First-principles data

When W4Se7Te (space group P3m1) (-3% biaxial strain in the (0001) plane) is calculated with PBE+D3(BJ), the mean electron mass is 0.40 electron masses. We ran DFT (PBE) on ZrTiPb2O6 (space group Pmm2) (remark: doubtful) and found that its mean electron mass is 1.01 electron masses.